Calculated properties

Ba–Ta pair (neutral atoms, isolated), lowest electronic state found, head-on collision, by centre-of-mass energy by scalar-relativistic MP2 (remark: not checked against measurements; lacks spin-orbit coupling, which matters here) -> minimum interatomic separation R_min in a collision at 10 eV 1.799 angstrom, minimum interatomic separation R_min in a collision at 30 eV 1.561 angstrom, minimum interatomic separation R_min in a collision at 100 eV 1.273 angstrom
monoclinic zirconium oxide (P2_1/c), interstitial Ti atom, in the lowest form on its migration path by HSE06 (remark: not checked against measurements) -> lowest principal elastic dipole moment at charge +2 and EF = Ev (positive sign: defect expands the lattice) -1.1 eV, intermediate principal component of the defect elastic dipole in charge state +2, Fermi energy at the valence-band maximum, positive for a defect that expands the host 11.6 eV, maximum eigenvalue of the elastic dipole tensor Pij for q = +2 and EF = E_VBM (positive = expansive) 20.8 eV
CHNH adsorbed on the Si-terminated HfSi(210) surface (b < c < a) by rev-vdW-DF2 (remark: this method missed its lab check) -> formation energy (gas-phase references: CH4, NH3, H2) 0.96 eV
α-aluminium oxide, Ni-for-Al substitution, in its lowest form at each charge by r2SCAN (remark: not checked against measurements) -> Ω_rel at q = 0 1.5 Å3
dissociation of adsorbed PF2 into adsorbed PF and F on the Ni/Si-terminated NiSi(111) surface by optB88-vdW//rev-vdW-DF2 (remark: not checked against measurements) -> ΔE_rxn (species adsorbed separately) -1.44 eV
α-cristobalite SiO2(101) with 4.9 single silanols per nm², band of the bend of OH bonded to Hf and Si (mixed with the bend of OH bonded to Si; motion of the slab's own bonds; the higher in wavenumber of 2 such; 2 modes per cell) at the reacting site before the step Hf-O-H* + ZrCl4 → Hf-O-ZrCl3* + HCl (earlier: HfCl4 binds at O-H and loses Cl as HCl, then H2O replaces the grafted group's Cl with OH, releasing HCl (three times)), 1.6 nm² cell by PBEsol (remark: such values missed their lab check in r2SCAN+rVV10) -> harmonic vibrational frequency (intensity-weighted average) 974 cm-1
the gas-phase dissociative ionization e⁻ + MoO2Me → MoO2 + CH3⁺ + 2 e⁻ by ωB97M-V//ωB97X-D3(BJ) (remark: not checked against measurements) -> minimum energy thermochemically required for the reaction at 0 K 12.73 eV
oxygen interstitial (O_i) in a-InGaZnO4 quenched at a rate of 3 K/ps, at a site where it rests at charge 0 as a peroxide ion, with O bonded to Zn at 1.97 Å, Ga at 2.11 Å, In at 2.29 Å, and O bonded to Zn at 2.08 Å, Zn at 2.14 Å by r2SCAN (remark: a learned potential made the glass; not checked against measurements, and a related check on crystals missed; a single hole may be bound too weakly; one site in one model; includes a lasting rearrangement of the glass) -> effective correlation energy U_eff 0.00 eV
In-Ga-Zn oxide (amorphous, 1:3:6 metal atomic ratio), Zn atom (bonded to 4 O at 1.92 to 2.01 Å), defect-free, quenched sample 3 by LAK on r2SCAN geometries (remark: such values missed their lab check; a learned potential made the glass; the sign means little, as η is near 1) -> ⁶⁷Zn quadrupolar coupling constant C_Q -13.4 MHz
GaAs (F-43m) with Se on 6.25% of the As sites (1.4×10²¹ cm⁻³), periodic array of neutral dopants, at the undoped r2SCAN lattice, no spin-orbit coupling by LAK on r2SCAN geometries (remark: not checked against measurements) -> rigid-band Fermi level above the CBM of the pristine host at the same electron density 0.701 eV, rigid-band DOS at EF of the host at the same n-type carrier concentration 8.1e+21 per eV per cm³
gas-phase reaction WO2Cl2 + NH3 → WO2Cl(NH2) + HCl by transition-state theory on ωB97M-V//PBE0-D3(BJ) (remark: not checked against measurements; the barrier from the reactants' complex may be much higher) -> log10 of the rate per molecule in s⁻¹ at a co-reactant partial pressure of 100 Pa and 200 °C -4.2, log10 of the rate per molecule in s⁻¹ at a co-reactant partial pressure of 100 Pa and 300 °C -3.0, log10 of the rate per molecule in s⁻¹ at a co-reactant partial pressure of 100 Pa and 400 °C -2.1
tantalum monocarbide (Fm-3m), interstitial Ni (Ni_i) diffusion by RPBE on r2SCAN geometries (remark: not checked against measurements) -> migration barrier in all three dimensions 2.45 eV, highest saddle-point energy along the Ni diffusion path relative to bulk Ni 7.11 eV
gaseous Te(NHMe)2, name: bis(methylamido)tellurium by ωB97X-D3(BJ) -> Hirshfeld charge on Te 0.21 e, Hirshfeld charge on each methylamido ligand -0.11 e
Br_Al in IrAl(110) (Al/Ir-terminated, site depth 2.2 Å) by r2SCAN+rVV10 on rescaled rev-vdW-DF2 geometries (remark: the same calculation in rev-vdW-DF2 missed its lab check on pure metals) -> reaction energy for substituting Br for Al, consuming HBr(g) and yielding ½ H2(g) and Al(s) 6.89 eV, E_seg (vs. equivalent site 4.4 Å deep, negative when this site is preferred) -1.12 eV
Cu(111) (clean surface), S atom (bonded to H and C, and to Cu of the surface) of intact adsorbed EtSH, coverage 1.14 per nm² by RPBE ΔSCF on r2SCAN+rVV10 geometries (remark: its lab check passed, but had no case like this) -> Fermi-referenced S 2p3/2 XPS binding energy calibrated to a single measured peak 163.60 eV
gas-phase ion-pair formation e⁻ + SiMe(OEt) → SiMe⁺ + OEt⁻ + e⁻ by ωB97M-V//ωB97X-D3(BJ) (remark: not checked against measurements) -> minimum energy thermochemically required for the reaction at 0 K 9.96 eV
Ge-doped polar orthorhombic (Pca2_1) ZrO2 with Ge on 3.12% of the cation sites and uncompensated vacancies on 3.12% of the O sites, stress-free, one quasi-random Zr31GeO62 cell by PBEsol (remark: not checked against measurements) -> one third of the trace of the static dielectric tensor at fixed strain 26.8, orientationally averaged ε∞ 5.81, static dielectric constant along the long a axis at fixed strain 22.5, static dielectric tensor component ε22 at constant strain 29.4, clamped static relative permittivity along the polar axis c 28.6
CH2CHCHC adsorbed on Si-terminated ZrSi2(021) (axes c < a < b) by rev-vdW-DF2 -> net adsorbate charge (Bader partitioning of the electron density) -2.33 e, ΔΦ upon adsorption (1 adsorbate per 0.92 nm²) -0.56 eV, highest harmonic wavenumber of the adsorbate 3077 cm-1
ceria (CeO2) (Fm-3m), interstitial F, with the pure elements as reservoirs by r2SCAN with HSE06 band edges (remark: a lower state may be missing; not checked against measurements) -> formation energy ΔEf with the Fermi level at the center of the bandgap -1.35 eV, equilibrium charge state for a mid-gap Fermi level -1 e
SiHCl3* → SiHCl2* + Cl* on Mo(111) by harmonic transition-state theory on optB88-vdW//rev-vdW-DF2 (remark: the same calculation in rev-vdW-DF2 missed its lab check on barriers; it probably has a faster way to split; the saddle is mainly another motion than the bond's breaking) -> 200 °C forward rate constant, log10(k/s⁻¹) 10.3, 300 °C forward rate constant, log10(k/s⁻¹) 10.7, 400 °C forward rate constant, log10(k/s⁻¹) 10.9, log₁₀(k_−1/s⁻¹), reverse step, per site with θ = 1 for each reacting adsorbate, T = 300 °C -13.8, log10 of the reaction probability per gas-surface collision at 300 °C 0.0
Pd_Mo in free-standing monolayer 2H-MoS2 by r2SCAN+rVV10 (remark: not checked against measurements) -> formation energy of the uncharged defect relative to face-centred cubic palladium and body-centred cubic molybdenum 5.18 eV
wurtzite Al0.75Sc0.25N with La on 4.17% of the cation sites, stress-free, one quasi-random Al34Sc12La2N48 cell by r2SCAN (remark: not checked against measurements) -> a 3.256 angstrom, c-axis lattice constant 5.075 angstrom
hafnium zirconate (P2_1), Ta-for-Zr substitution, an ordered alloy by r2SCAN -> tantalum Bader net charge at a total defect charge of +1 3.05 e, tantalum Bader net charge at a total defect charge of 0 2.67 e, tantalum Bader net charge at a total defect charge of -1 2.31 e
substitutional La on the Hf site with a paired O vacancy at the 180° domain boundary on the (010) plane in polar Pca2₁ HfO2, with the tetragonal pattern reversed and the polar layers in register, which is locally Pbca, charge +1, defect at (0, 0, 0) and (-0.25, -0.25, 0.25) of the non-polar parent's cell, 3-fold O site, one defect per 53 Å² of wall, wall moving with oxygen crossing the cation plane by HSE06 on r2SCAN+rVV10 geometries (remark: not checked against measurements) -> clean-wall barrier for an equal wall area 0.930 eV